Simulation summary

At the PBEsol level, the Σ13 (320)[001] symmetric tilt grain boundary in fcc Cu (pulled along its normal at 0 K with the lateral lattice held, 50-site bicrystal 3.6 Å across at its narrowest with boundaries 13 Å apart, 450 eV cutoff, strain counted from the clean bicrystal's length, tension positive) shows a stress along the loading direction at 18% strain of 20.0 GPa.